[DFT (PBEsol)] rhombohedral AgTaCl₆ (space group R-3), ε_biax = -0.75% in the (0001) plane: ΔE vs. the undeformed cell = 0.253 meV/atom, average of the two in-plane principal stresses (tension taken as positive) = -0.232 GPa
[DFT-LDA] Al2BP2As (space group I-4m2), -0.8% biaxial strain in the (001) plane: ΔE vs. the undeformed cell = 1.294 meV/atom, average of the two in-plane principal stresses (tension taken as positive) = -1.388 GPa
[DFT (PBEsol)] Zn3S2Te (space group I-4m2), -1% uniaxial strain along [001]: ΔE vs. the undeformed cell = 0.359 meV/atom, longitudinal stress in uniaxial tension (+) or compression (−) = -0.479 GPa
[DFT (r2SCAN)] rhombohedral thorium nitride fluoride (ThNF) (space group R-3m), (0001)-plane biaxial strain: +2.25%, cell clamped out of plane: ΔE vs. the undeformed cell = 16.77 meV/atom, average of the two in-plane principal stresses (tension taken as positive) = 7.149 GPa
[Stillinger-Weber (force field)] rhombohedral zinc sulphide (ZnS) (space group R3m), ε_biax = +3% in the (0001) plane: ΔE vs. the undeformed cell = 10.56 meV/atom, average of the two in-plane principal stresses (tension taken as positive) = 3.063 GPa
[SOGGA] rhombohedral MgHg₃SeTe₃ (space group R3m), ε_biax = +0.8% in the (0001) plane: ΔE vs. the undeformed cell = 0.917 meV/atom, average of the two in-plane principal stresses (tension taken as positive) = 0.565 GPa
[bond-order (force field)] CdZnTe2 (space group R3m), +4.5% shear strain between [1-100] and [0001]: ΔE vs. the undeformed cell = 3.986 meV/atom, σ_shear = 0.911 GPa
[r2SCAN+rVV10] rhombohedral ordered Si₀.₂₅Ge₀.₇₅ (space group R3m), ε_biax = -1.5% in the (0001) plane: ΔE vs. the undeformed cell = 6.293 meV/atom, average of the two in-plane principal stresses (tension taken as positive) = -3.159 GPa
[r2SCAN+SOC] rhombohedral Zn₅S₃SeTe (space group R3m), ε_biax = +3% in the (10-10) plane: ΔE vs. the undeformed cell = 14.68 meV/atom, average of the two in-plane principal stresses (tension taken as positive) = 3.481 GPa
[MACE-MPA-0 (machine-learned potential)] rhombohedral silver indium selenide (AgInSe₂) (space group R-3m), ε_biax = -0.75% in the (11-20) plane: ΔE vs. the undeformed cell = 0.720 meV/atom, average of the two in-plane principal stresses (tension taken as positive) = -0.678 GPa
[vdW-DF-C09] tetragonal barium trisulfide (BaS₃) (space group P-42₁m), (001)-plane biaxial strain: +1.5%, cell clamped out of plane: ΔE vs. the undeformed cell = 3.569 meV/atom, average of the two in-plane principal stresses (tension taken as positive) = 1.545 GPa
[vdW-DF2] Ga2AlInAs3Sb (space group Cm), +2% biaxial strain in the (100) plane: ΔE vs. the undeformed cell = 6.692 meV/atom, average of the two in-plane principal stresses (tension taken as positive) = 1.815 GPa
[LAK] magnesium oxide (MgO), -2% [001] uniaxial strain: ΔE vs. the undeformed cell = 2.485 meV/atom, longitudinal stress in uniaxial tension (+) or compression (−) = -6.287 GPa
[BEEF-vdW] orthorhombic HfSnO₄ (space group Cmmm), ε_biax = -1.5% in the (100) plane: ΔE vs. the undeformed cell = 9.608 meV/atom, average of the two in-plane principal stresses (tension taken as positive) = -7.962 GPa
[SCAN+rVV10] orthorhombic In₃AlP₃As (space group Amm2), ε_biax = -2.4% in the (010) plane: ΔE vs. the undeformed cell = 12.55 meV/atom, average of the two in-plane principal stresses (tension taken as positive) = -3.220 GPa
[DFT (PBEsol)] monoclinic Ba₄Y₃LuO₁₀ (space group Cm), ε_biax = -2% in the (010) plane: ΔE vs. the undeformed cell = 7.154 meV/atom, average of the two in-plane principal stresses (tension taken as positive) = -3.248 GPa
[PET-OMat-S (machine-learned potential)] monoclinic strontium aluminate (SrAl₂O₄) (space group C2), ε_biax = -1.5% in the (010) plane: ΔE vs. the undeformed cell = 3.055 meV/atom, average of the two in-plane principal stresses (tension taken as positive) = -2.297 GPa
[DFT (r2SCAN)] trigonal AlSiCN (space group P3m1), -1.6% [11-20] uniaxial strain: ΔE vs. the undeformed cell = 3.775 meV/atom, longitudinal stress in uniaxial tension (+) or compression (−) = -7.202 GPa
[DFT (PBEsol)] rhombohedral SrNiAuCd (space group R3m), ε_biax = +3% in the (11-20) plane (remark: doubtful): ΔE vs. the undeformed cell = 7.996 meV/atom
[BEEF-vdW] CuPt-ordered In₀.₅Ga₀.₅P (space group R3m), ε_biax = +1% in the (10-10) plane: ΔE vs. the undeformed cell = 1.862 meV/atom, average of the two in-plane principal stresses (tension taken as positive) = 1.307 GPa
[MACE-MPA-0 (machine-learned potential)] tetragonal BaPdSnSi₂ (space group I4mm), strained +4.5% in shear between [001] and [110]: ΔE vs. the undeformed cell = 5.903 meV/atom, σ_shear = 1.835 GPa
[DFT (PBEsol)] CaO2 (space group Immm), -2.25% biaxial strain in the (100) plane, other dimensions held: ΔE vs. the undeformed cell = 10.46 meV/atom, average of the two in-plane principal stresses (tension taken as positive) = -5.670 GPa
[r2SCAN-L] orthorhombic Fr₃CsPt₂H₄ (space group Amm2), ε_biax = -1.5% in the (100) plane: ΔE vs. the undeformed cell = 2.029 meV/atom, average of the two in-plane principal stresses (tension taken as positive) = -0.634 GPa
[DFT (PBEsol)] rhombohedral ordered AlP₀.₅Sb₀.₅ (space group R3m), +2.25% uniaxial deformation along [0001], cell otherwise fixed: ΔE vs. the undeformed cell = 5.014 meV/atom, longitudinal stress in uniaxial tension (+) or compression (−) = 2.870 GPa